{"formula": "BeAl", "sg": "P-6m2, #187", "xc": "DFT-LDA", "density of states within about 0.2 eV of the Fermi level [states/eV per atom]": 0.394, "mean Fermi velocity [10⁵ m/s]": 11.32}